DFT results

Calculations on Ta2AuBe2 (P4/mbm) with PBEsol, at 300 K with vibrations yield an atomic volume at 300 K with phonon contributions (PBEsol) of 13.48 Å³ per atom.

Calculations on W2Si (No. 140) with anisotropic Eliashberg theory in PBEsol yield an anisotropic Eliashberg T_c of 2.2 K.

With PBEsol, we obtain for LuMgPd2 (Fm-3m) a calculated band gap of 0.00 eV.

Calculations on KGaAl (No. 129) with r²SCAN yield an atomic volume of 26.9 Å³ per atom.

With r²SCAN, we obtain for BaIr2 (No. 227) a formation enthalpy of -0.12 eV per atom.

With r2SCAN+rVV10, we obtain for LiLaGe2 (No. 62) a spin polarization P of the electric current (P < 0 for minority spin) of 0.0 %, an RMS Fermi velocity v_F,rms of 3.86 10⁵ m/s, a smallest principal plasma frequency of 1.60 eV, a resistivity–mean free path product of 47.8 10⁻¹⁶ Ω m², a ρ_0λ along the optimal transport axis of 31.3 10⁻¹⁶ Ω m² and a resistivity–mean free path product along the least favorable axis of 72.0 10⁻¹⁶ Ω m².

Calculations on RbCaAs (P4/nmm) with r2SCAN+rVV10 yield a maximum phonon frequency ω_max at the Gamma point (no NAC) of 229 cm^-1.

Calculations on LiY2Ti2O5S2 (No. 71) with r²SCAN yield a theoretical density of 4.21 g/cm³, an energy above the convex hull of competing phases of 46 meV per atom, a cohesive energy of the solid of 6.29 eV per atom and an electronic DOS g(E_F) of 0.15 per eV per atom.

With optB86b-vdW, we obtain for Ba2MoO5 (P4mm) a theoretical density of 5.36 g/cm³ and an energy above the convex hull of competing phases of 70 meV per atom.

Calculations on Ba2GeP (No. 62) with r2SCAN+rVV10 yield a highest plasma frequency ω_p in any direction of 2.45 eV and a ratio of the largest to the intermediate principal plasma frequency of 1.8.

With r²SCAN, we obtain for Pd5GaSn2 (No. 140) a theoretical density of 10.51 g/cm³, an energy above the convex hull of competing phases of 39 meV per atom, a cohesive energy of the solid of 4.26 eV per atom and an electronic DOS g(E_F) of 0.26 per eV per atom.

With r2SCAN+rVV10, we obtain for Ca2Tl8N (No. 164) (wavelength: 633, thickness: 10) a minimum plasma frequency over polarization directions of 1.40 eV, an optical reflectivity at a wavelength of 633 nm of 75 %, a localised surface plasmon Q factor (−ε_1/ε_2) for 633 nm light of 0.99, a color coordinate L* of 88, an a* of 2 and a b* value of -3.